Q: What does HSE06 give for As1 Ba1 P1 S8 Ti1 [P3, no. 143]?
A: The formation energy referenced to the P-3 phases of BaTiP<sub>2</sub>S<sub>8</sub> and BaTiAs<sub>2</sub>S<sub>8</sub> is 1.302 meV atom⁻¹ and the harmonic mean of the directional hole effective masses is 1.046 mₑ.